First-principles data

Crystal  Space group  Functional  B_0 [GPa]
HfScAu8Zn2  P-1, no. 2  DFT-PBEsol  149
MgCdZnTe3  P63mc, no. 186  DFT-PBEsol  41